Relaxed structures from a DFT study of Mn substituting for Ti at the (101) twin boundary in C54 TiSi2

They can include metastable forms and reference structures, such as a clean host or a free molecule. Learned potentials proposed many of the starting structures, and made any amorphous part.

A periodic cell (MnSi112Ti55, net moment 1.7 μB), relaxed in r2SCAN with the first 20 atoms held:
168
Lattice="8.228 4.885 0 -8.228 4.885 0 0 0 28.9399" pbc="T T T"
Si 2.457 2.661 0
Ti -3.067 2.868 0
Si -0.41 2.869 0
Si -6.571 5.103 0
Si 1.657 5.103 0
Si -3.704 5.312 0
Ti -1.047 5.31 0
Si 4.524 5.312 0
Ti 7.181 5.31 0
Si 2.457 7.546 0
Ti -3.067 7.753 0
Si -0.41 7.754 0
Ti 1.037 1.695 1.979
Ti -5.151 4.137 1.979
Ti 3.077 4.137 1.979
Ti 1.037 6.58 1.979
Ti 1.037 1.695 26.961
Ti -5.151 4.137 26.961
Ti 3.077 4.137 26.961
Ti 1.037 6.58 26.961
Si 0.289 4.135 2.041
Si -4.403 6.577 2.042
Si 3.826 6.577 2.042
Si 0.289 9.02 2.042
Si -1.758 1.705 2.071
Si -2.355 4.147 2.071
Si 5.873 4.148 2.071
Si -1.758 6.59 2.071
Si -0.303 0.539 4.136
Si -3.809 2.982 4.135
Ti -1.031 2.979 4.137
Si 1.759 2.953 4.1
Si 4.418 2.982 4.136
Si -5.872 5.395 4.101
Ti -3.082 5.423 4.138
Si -0.303 5.425 4.136
Si 2.356 5.395 4.1
Ti 5.147 5.422 4.138
Si 1.759 7.837 4.101
Ti -1.031 7.865 4.137
Si -2.361 1.819 6.216
Si 0.311 1.802 6.209
Si -4.423 4.244 6.207
Ti 1.03 4.242 6.186
Si 3.805 4.244 6.207
Si -1.75 4.261 6.216
Si 6.479 4.261 6.216
Ti -5.143 6.685 6.186
Si -2.362 6.704 6.216
Si 0.31 6.687 6.206
Ti 3.086 6.685 6.185
Ti 1.03 9.129 6.187
Ti -1.029 0.643 8.308
Ti -3.085 3.085 8.304
Si -0.307 3.084 8.285
Si 2.363 3.075 8.274
Ti 5.145 3.088 8.307
Si -6.473 5.513 8.281
Si -3.801 5.525 8.278
Ti -1.025 5.53 8.305
Si 1.751 5.513 8.275
Si 4.426 5.527 8.282
Si -0.306 7.971 8.281
Si 2.362 7.957 8.279
Si 3.814 6.792 10.345
Si -1.76 1.934 10.389
Ti 1.045 1.911 10.372
Si 0.307 4.347 10.353
Ti 3.085 4.348 10.36
Ti -5.141 4.358 10.362
Si -2.355 4.375 10.382
Si 5.877 4.377 10.391
Si -4.419 6.787 10.351
Si -1.755 6.817 10.384
Ti 1.029 6.792 10.351
Si 0.303 9.237 10.354
Si -0.274 0.758 12.442
Si -3.838 3.202 12.445
Si 1.746 3.21 12.414
Si 4.401 3.19 12.43
Si -0.299 5.647 12.442
Si 2.352 5.637 12.416
Si 1.77 8.084 12.407
Ti -1.039 3.2 12.501
Ti -3.076 5.638 12.489
Ti 5.131 5.623 12.51
Si -5.874 5.66 12.452
Ti -1.041 8.086 12.506
Si 0.447 2.03 14.469
Mn 3.076 2.056 14.469
Si -2.462 2.232 14.47
Si 3.674 4.437 14.47
Ti -7.184 4.474 14.469
Si -4.516 4.519 14.47
Ti 1.03 4.481 14.469
Si -1.688 4.671 14.469
Si 6.565 4.674 14.47
Si 0.412 6.914 14.47
Ti 3.064 6.927 14.469
Si -2.492 7.116 14.47
Ti -1.039 3.2 16.438
Ti -3.076 5.638 16.45
Ti 5.13 5.622 16.43
Ti -1.041 8.086 16.434
Si -0.274 0.758 16.497
Si -3.837 3.202 16.493
Si 1.745 3.211 16.525
Si 4.402 3.19 16.51
Si -0.3 5.647 16.497
Si 2.353 5.638 16.524
Si -5.872 5.661 16.488
Si 1.768 8.084 16.532
Si -1.76 1.934 18.55
Si 5.877 4.377 18.548
Ti 1.045 1.911 18.568
Si 0.307 4.348 18.586
Ti 3.085 4.348 18.579
Ti -5.142 4.358 18.578
Si -2.355 4.375 18.557
Si -4.419 6.788 18.588
Si -1.755 6.817 18.555
Ti 1.029 6.793 18.589
Si 3.814 6.793 18.594
Si 0.303 9.238 18.585
Ti -1.029 0.643 20.632
Ti -3.084 3.085 20.636
Ti 5.145 3.087 20.633
Ti -1.026 5.53 20.635
Si -0.307 3.084 20.655
Si 2.363 3.076 20.665
Si -6.474 5.514 20.659
Si -3.802 5.525 20.662
Si 1.75 5.513 20.665
Si 4.426 5.527 20.657
Si -0.306 7.971 20.658
Si 2.363 7.958 20.661
Si -2.362 1.819 22.723
Si 0.311 1.802 22.731
Si -4.423 4.245 22.733
Si 3.805 4.245 22.732
Si -1.75 4.261 22.723
Si 6.479 4.261 22.723
Si -2.363 6.704 22.724
Si 0.31 6.688 22.733
Ti 1.03 4.243 22.753
Ti -5.143 6.686 22.753
Ti 3.085 6.686 22.754
Ti 1.031 9.129 22.753
Si -0.303 0.539 24.804
Si -3.809 2.982 24.805
Ti -1.031 2.979 24.802
Si 1.759 2.953 24.84
Si 4.419 2.982 24.804
Si -5.871 5.396 24.839
Ti -3.082 5.422 24.802
Si -0.303 5.424 24.804
Si 2.356 5.396 24.84
Ti 5.147 5.422 24.802
Si 1.759 7.838 24.839
Ti -1.031 7.864 24.803
Si -1.757 1.705 26.869
Si -2.357 4.147 26.869
Si 0.289 4.135 26.899
Si 5.872 4.148 26.869
Si -4.403 6.577 26.899
Si -1.757 6.59 26.869
Si 3.825 6.577 26.899
Si 0.289 9.02 26.899

A periodic cell (MnSi112Ti55, net moment 2.2 μB), relaxed in r2SCAN with the first 20 atoms held:
168
Lattice="8.228 4.885 0 -8.228 4.885 0 0 0 28.9399" pbc="T T T"
Si 2.457 2.661 0
Ti -3.067 2.868 0
Si -0.41 2.869 0
Si -6.571 5.103 0
Si 1.657 5.103 0
Si -3.704 5.312 0
Ti -1.047 5.31 0
Si 4.524 5.312 0
Ti 7.181 5.31 0
Si 2.457 7.546 0
Ti -3.067 7.753 0
Si -0.41 7.754 0
Ti 1.037 1.695 1.979
Ti -5.151 4.137 1.979
Ti 3.077 4.137 1.979
Ti 1.037 6.58 1.979
Ti 1.037 1.695 26.961
Ti -5.151 4.137 26.961
Ti 3.077 4.137 26.961
Ti 1.037 6.58 26.961
Si 0.29 4.135 2.039
Si -4.403 6.577 2.04
Si 3.825 6.577 2.039
Si 0.29 9.02 2.04
Si -1.759 1.705 2.069
Si -2.355 4.147 2.069
Si 5.873 4.147 2.069
Si -1.758 6.589 2.069
Si -0.305 0.538 4.131
Si -3.808 2.981 4.13
Ti -1.029 2.978 4.133
Si 1.761 2.951 4.097
Si 4.421 2.981 4.132
Si -5.872 5.393 4.097
Ti -3.082 5.421 4.134
Si -0.305 5.423 4.13
Si 2.355 5.394 4.097
Ti 5.145 5.421 4.133
Si 1.76 7.836 4.096
Ti -1.029 7.864 4.133
Si -2.361 1.817 6.209
Si 0.312 1.799 6.201
Si -4.421 4.242 6.199
Ti 1.029 4.239 6.178
Si 3.805 4.242 6.201
Si -1.751 4.26 6.21
Si 6.478 4.262 6.207
Ti -5.141 6.682 6.18
Si -2.359 6.703 6.21
Si 0.314 6.684 6.197
Ti 3.089 6.683 6.178
Ti 1.032 9.126 6.178
Ti -1.025 0.641 8.297
Ti -3.085 3.083 8.296
Si -0.306 3.082 8.271
Si 2.364 3.068 8.267
Ti 5.151 3.087 8.305
Si -6.47 5.511 8.265
Si -3.803 5.527 8.272
Ti -1.023 5.527 8.296
Si 1.753 5.507 8.26
Si 4.426 5.524 8.272
Si -0.314 7.966 8.266
Si 2.366 7.951 8.264
Ti 1.02 1.892 10.346
Si 0.3 4.343 10.346
Ti -5.141 4.35 10.342
Ti 3.085 4.351 10.344
Si -4.402 6.789 10.343
Ti 1.033 6.787 10.334
Si 3.808 6.79 10.342
Si 0.316 9.225 10.323
Si -1.758 1.93 10.38
Si -2.349 4.377 10.375
Si 5.868 4.384 10.371
Si -1.765 6.825 10.375
Mn -1.025 8.072 12.348
Si -0.299 0.713 12.441
Si -3.825 3.198 12.432
Si 1.764 3.186 12.403
Si 4.384 3.201 12.436
Si -5.894 5.624 12.401
Si 2.334 5.63 12.399
Si -0.302 5.684 12.421
Si 1.769 8.067 12.396
Ti -1.038 3.198 12.488
Ti -3.087 5.646 12.476
Ti 5.148 5.633 12.497
Si 6.626 4.571 14.404
Si -1.656 4.695 14.448
Si -2.382 7.134 14.425
Si 0.417 2.03 14.457
Ti 3.08 2.025 14.462
Si -2.447 2.219 14.46
Ti -7.18 4.469 14.458
Si -4.52 4.468 14.469
Ti 1.028 4.501 14.456
Si 3.705 4.473 14.473
Si 0.358 6.943 14.479
Ti 3.06 6.912 14.46
Ti -1.041 3.205 16.425
Ti -3.079 5.649 16.444
Ti 5.152 5.636 16.439
Si -0.297 0.755 16.494
Si -3.824 3.199 16.502
Si 1.747 3.198 16.522
Si 4.396 3.203 16.507
Si -5.872 5.646 16.539
Si 2.346 5.643 16.527
Si -0.297 5.652 16.525
Ti -1.061 8.087 16.472
Si 1.76 8.093 16.54
Si -1.757 1.942 18.554
Ti 1.025 1.918 18.593
Ti -5.147 4.36 18.595
Si -2.363 4.384 18.558
Si 0.303 4.357 18.593
Ti 3.077 4.36 18.591
Si 5.862 4.388 18.566
Si -4.425 6.802 18.595
Si -1.768 6.827 18.574
Ti 1.029 6.802 18.601
Si 3.809 6.798 18.592
Si 0.301 9.245 18.598
Ti -1.034 0.653 20.644
Ti -3.086 3.092 20.641
Ti 5.138 3.094 20.648
Ti -1.033 5.535 20.645
Si -0.314 3.091 20.664
Si 2.36 3.075 20.671
Si -6.482 5.519 20.673
Si -3.808 5.533 20.665
Si 1.747 5.518 20.674
Si 4.419 5.536 20.665
Si -0.313 7.978 20.667
Si 2.36 7.962 20.673
Si -2.366 1.824 22.73
Si 0.307 1.807 22.738
Si 3.801 4.25 22.738
Si -4.426 4.25 22.739
Si -1.754 4.265 22.731
Si 6.475 4.266 22.731
Si -2.365 6.708 22.732
Si 0.308 6.692 22.738
Ti 1.027 4.247 22.761
Ti -5.145 6.691 22.761
Ti 3.083 6.691 22.762
Ti 1.027 9.132 22.762
Si -0.306 0.543 24.808
Si -3.81 2.985 24.808
Ti -1.032 2.982 24.807
Si 1.758 2.955 24.843
Si 4.417 2.985 24.808
Si -5.874 5.398 24.843
Ti -3.084 5.425 24.807
Si -0.306 5.428 24.808
Si 2.353 5.398 24.844
Ti 5.143 5.425 24.807
Si 1.758 7.84 24.843
Ti -1.032 7.868 24.807
Si -1.758 1.706 26.871
Si -2.356 4.149 26.871
Si 0.289 4.136 26.901
Si 5.871 4.148 26.871
Si -4.404 6.578 26.901
Si -1.758 6.591 26.871
Si 3.824 6.578 26.901
Si 0.289 9.021 26.901

A slab (MnSi112Ti55, net moment 2.6 μB), relaxed in r2SCAN with the first 20 atoms held:
168
Lattice="8.228 4.885 0 -8.228 4.885 0 0 0 39.89" pbc="T T F"
Ti 1.039 1.684 16.907
Ti -5.15 4.126 16.907
Ti 3.078 4.126 16.907
Ti 1.039 6.569 16.907
Si 2.454 2.659 18.899
Ti -3.07 2.854 18.903
Si -0.406 2.855 18.904
Si -6.565 5.101 18.899
Si 1.663 5.101 18.899
Si -3.705 5.297 18.904
Ti -1.041 5.296 18.903
Si 4.523 5.297 18.904
Ti 7.187 5.296 18.903
Si 2.454 7.544 18.899
Ti -3.07 7.739 18.903
Si -0.406 7.74 18.904
Ti 1.041 1.681 20.889
Ti -5.151 4.123 20.889
Ti 3.077 4.123 20.889
Ti 1.041 6.566 20.889
Si -5.646 5.58 6.353
Si -0.524 5.703 6.38
Si 2.74 6.171 6.446
Si 1.499 8.294 6.443
Si -0.333 0.769 6.491
Si -3.635 3.206 6.52
Ti -1.066 3.205 6.527
Ti -3.055 5.625 6.485
Ti 5.254 5.64 6.506
Ti -1.062 8.102 6.498
Si 4.588 3.207 6.57
Si 1.329 4.15 6.588
Ti 1.052 1.947 8.393
Ti -5.146 4.312 8.507
Ti 3.104 4.38 8.471
Si -4.457 6.784 8.482
Si -1.767 6.78 8.542
Ti 1.043 6.762 8.468
Si 0.306 9.248 8.549
Si -1.735 1.894 8.569
Si -2.361 4.349 8.562
Si 5.911 4.338 8.57
Si 3.882 6.788 8.594
Si 0.201 4.335 8.694
Ti -1.028 0.617 10.64
Ti -3.079 3.071 10.637
Si 2.377 3.103 10.587
Ti 5.148 3.065 10.622
Si -3.832 5.519 10.615
Ti -1.033 5.509 10.629
Si 1.763 5.537 10.613
Si -6.487 5.553 10.574
Si -0.293 7.947 10.628
Si 2.359 7.974 10.617
Si -0.297 3.044 10.683
Si 4.426 5.503 10.651
Si -2.361 1.795 12.706
Si 0.324 1.79 12.72
Si -4.42 4.242 12.692
Si -1.752 4.242 12.707
Ti 1.036 4.235 12.7
Si 3.802 4.234 12.7
Si 6.481 4.234 12.705
Ti -5.146 6.682 12.694
Si -2.371 6.685 12.701
Si 0.313 6.679 12.703
Ti 3.089 6.68 12.704
Ti 1.031 9.127 12.692
Si -0.305 0.518 14.772
Si 1.763 2.948 14.793
Si -3.811 2.966 14.767
Ti -1.029 2.961 14.774
Si 4.42 2.964 14.767
Si -5.87 5.389 14.788
Ti -3.083 5.405 14.773
Si -0.304 5.407 14.767
Si 2.357 5.389 14.791
Ti 5.145 5.405 14.773
Ti -1.03 7.845 14.774
Si 1.759 7.832 14.787
Si -1.757 1.691 16.837
Si -2.354 4.133 16.836
Si 5.874 4.132 16.836
Si -1.757 6.575 16.837
Si 0.293 4.123 16.862
Si -4.403 6.565 16.863
Si 3.825 6.566 16.862
Si 0.293 9.008 16.864
Si 0.291 4.122 20.943
Si -4.402 6.563 20.943
Si 3.827 6.564 20.942
Si 0.291 9.007 20.944
Si -1.757 1.69 20.973
Si -2.354 4.133 20.973
Si 5.874 4.133 20.972
Si -1.755 6.575 20.973
Si -0.305 0.526 23.038
Si 1.761 2.939 23.003
Si -3.806 2.968 23.038
Ti -1.03 2.966 23.038
Si 4.424 2.967 23.037
Si -5.87 5.381 23.005
Ti -3.079 5.409 23.04
Si -0.304 5.411 23.037
Si 2.356 5.382 23.002
Ti 5.146 5.407 23.038
Si 1.76 7.825 23.004
Ti -1.031 7.851 23.039
Si -2.36 1.808 25.111
Si 0.311 1.79 25.109
Si -4.42 4.232 25.107
Si -1.748 4.249 25.116
Ti 1.031 4.228 25.083
Si 3.803 4.227 25.102
Si 6.481 4.253 25.116
Ti -5.144 6.67 25.087
Si -2.361 6.693 25.122
Si 0.31 6.674 25.105
Ti 3.086 6.672 25.082
Ti 1.033 9.116 25.085
Ti -1.036 0.633 27.208
Ti -3.081 3.072 27.201
Si -0.307 3.072 27.183
Si 2.37 3.056 27.174
Ti 5.153 3.08 27.224
Si -6.48 5.507 27.171
Si -3.808 5.519 27.188
Ti -1.024 5.52 27.204
Si 1.75 5.495 27.162
Si 4.436 5.509 27.16
Si 2.36 7.946 27.162
Si -0.315 7.963 27.182
Ti -5.146 4.338 29.247
Ti 3.081 4.331 29.245
Ti 1.034 6.782 29.228
Si 3.8 6.755 29.195
Si 0.304 9.228 29.238
Si -1.737 1.936 29.301
Ti 1.023 1.883 29.258
Si 0.304 4.336 29.251
Si -2.351 4.375 29.282
Si 5.837 4.398 29.317
Si -4.392 6.78 29.281
Si -1.766 6.821 29.286
Si -3.93 3.148 31.18
Mn -1.001 8.042 31.243
Si 1.788 3.173 31.31
Si -5.9 5.611 31.33
Si 2.338 5.613 31.291
Si -0.292 5.67 31.314
Si 1.751 8.061 31.304
Si -0.339 0.69 31.376
Ti -1.028 3.207 31.405
Si 4.458 3.175 31.401
Ti -3.084 5.579 31.421
Ti 5.152 5.646 31.5
Si 0.452 2.054 33.276
Si -2.81 2.953 33.288
Ti 1.073 4.513 33.343
Ti 3.012 6.924 33.332
Ti 3.005 2.036 33.386
Ti -7.146 4.47 33.376
Si 3.699 4.475 33.383
Si 0.391 6.972 33.367
Si -4.62 4.546 33.546
Si -1.419 4.913 33.508
Si -1.351 8.806 33.589
Si -2.752 6.896 33.678

A slab (MnSi112Ti55, net moment 1.6 μB), relaxed in r2SCAN with the first 20 atoms held:
168
Lattice="8.228 4.885 0 -8.228 4.885 0 0 0 39.89" pbc="T T F"
Ti 1.039 1.684 16.907
Ti -5.15 4.126 16.907
Ti 3.078 4.126 16.907
Ti 1.039 6.569 16.907
Si 2.454 2.659 18.899
Ti -3.07 2.854 18.903
Si -0.406 2.855 18.904
Si -6.565 5.101 18.899
Si 1.663 5.101 18.899
Si -3.705 5.297 18.904
Ti -1.041 5.296 18.903
Si 4.523 5.297 18.904
Ti 7.187 5.296 18.903
Si 2.454 7.544 18.899
Ti -3.07 7.739 18.903
Si -0.406 7.74 18.904
Ti 1.041 1.681 20.889
Ti -5.151 4.123 20.889
Ti 3.077 4.123 20.889
Ti 1.041 6.566 20.889
Si -5.646 5.579 6.353
Si -0.524 5.702 6.38
Si 2.74 6.17 6.447
Si 1.499 8.293 6.443
Si -0.333 0.768 6.492
Si -3.635 3.206 6.52
Ti -1.065 3.204 6.528
Ti -3.054 5.624 6.485
Ti 5.254 5.639 6.507
Ti -1.061 8.101 6.499
Si 4.588 3.206 6.571
Si 1.329 4.149 6.588
Ti 1.052 1.946 8.393
Ti -5.145 4.311 8.508
Ti 3.104 4.379 8.471
Si -4.457 6.783 8.482
Si -1.767 6.779 8.543
Ti 1.044 6.761 8.469
Si 0.306 9.247 8.55
Si -1.735 1.894 8.57
Si -2.361 4.349 8.563
Si 5.911 4.337 8.57
Si 3.882 6.787 8.594
Si 0.201 4.334 8.694
Ti -1.028 0.616 10.641
Ti -3.079 3.07 10.637
Si 2.378 3.102 10.587
Ti 5.148 3.064 10.623
Si -3.832 5.518 10.615
Ti -1.033 5.508 10.63
Si 1.763 5.536 10.613
Si -6.487 5.552 10.574
Si -0.293 7.946 10.629
Si 2.359 7.973 10.617
Si -0.297 3.043 10.684
Si 4.427 5.503 10.651
Si -2.361 1.794 12.707
Si 0.324 1.789 12.72
Si -4.42 4.241 12.693
Si -1.752 4.241 12.707
Ti 1.036 4.235 12.7
Si 3.802 4.234 12.7
Si 6.481 4.234 12.705
Ti -5.146 6.682 12.694
Si -2.371 6.684 12.701
Si 0.313 6.679 12.703
Ti 3.089 6.68 12.704
Ti 1.031 9.126 12.693
Si -0.305 0.518 14.772
Si 1.764 2.947 14.793
Si -3.811 2.966 14.767
Ti -1.029 2.961 14.774
Si 4.421 2.964 14.767
Si -5.87 5.389 14.788
Ti -3.082 5.405 14.773
Si -0.304 5.406 14.767
Si 2.357 5.389 14.791
Ti 5.145 5.405 14.773
Ti -1.03 7.844 14.774
Si 1.76 7.832 14.787
Si -1.757 1.69 16.837
Si -2.354 4.133 16.836
Si 5.874 4.132 16.836
Si -1.757 6.575 16.837
Si 0.293 4.123 16.862
Si -4.403 6.565 16.863
Si 3.824 6.566 16.863
Si 0.293 9.008 16.864
Si 0.291 4.121 20.943
Si -4.402 6.564 20.943
Si 3.826 6.564 20.943
Si 0.291 9.006 20.944
Si -1.756 1.691 20.972
Si -2.355 4.133 20.973
Si 5.874 4.133 20.973
Si -1.757 6.576 20.972
Si -0.306 0.526 23.038
Si 1.759 2.94 23.003
Si -3.807 2.968 23.037
Ti -1.031 2.966 23.039
Si 4.42 2.968 23.037
Si -5.872 5.382 23.003
Ti -3.082 5.409 23.038
Si -0.307 5.41 23.036
Si 2.355 5.381 23.003
Ti 5.146 5.409 23.039
Si 1.76 7.825 23.003
Ti -1.031 7.851 23.038
Si -2.364 1.806 25.116
Si 0.309 1.788 25.108
Si -4.423 4.232 25.106
Ti 1.029 4.228 25.084
Si 3.804 4.231 25.108
Si -1.75 4.251 25.117
Si 6.474 4.251 25.114
Ti -5.144 6.672 25.083
Si -2.366 6.692 25.117
Si 0.311 6.671 25.102
Ti 3.084 6.671 25.083
Ti 1.028 9.114 25.084
Ti -1.037 0.63 27.21
Ti -3.09 3.074 27.201
Si -0.312 3.073 27.181
Si 2.368 3.064 27.168
Ti 5.148 3.079 27.208
Si -6.473 5.502 27.166
Si -3.804 5.519 27.179
Ti -1.03 5.524 27.21
Si 1.743 5.497 27.17
Si 4.422 5.514 27.184
Si 2.361 7.938 27.163
Si -0.323 7.955 27.163
Ti 1.032 1.894 29.246
Ti -5.148 4.33 29.23
Ti 1.037 6.773 29.248
Si 3.812 6.773 29.248
Si 0.298 9.197 29.209
Si -1.765 1.935 29.292
Si 0.286 4.338 29.261
Ti 3.074 4.337 29.253
Si -2.358 4.366 29.27
Si 5.846 4.383 29.309
Si -4.409 6.781 29.253
Si -1.737 6.837 29.32
Si -0.218 0.729 31.202
Si -3.871 3.195 31.323
Si 1.758 3.193 31.309
Si -5.899 5.605 31.282
Ti -3.078 5.596 31.344
Si 2.335 5.61 31.325
Si 1.753 8.047 31.327
Ti -1.046 3.174 31.438
Si 4.433 3.169 31.357
Si -0.314 5.65 31.358
Ti 5.121 5.634 31.437
Ti -1.08 8.113 31.538
Mn 3.013 2.026 33.121
Si 3.606 4.399 33.32
Si 6.918 5.409 33.341
Si 0.608 2.077 33.427
Ti -7.139 4.482 33.367
Ti 1.043 4.491 33.389
Si -4.567 4.615 33.356
Si 0.41 6.942 33.401
Ti 3.034 6.92 33.376
Si -2.684 2.526 33.467
Si -1.557 4.727 33.47
Si -2.82 6.842 33.562
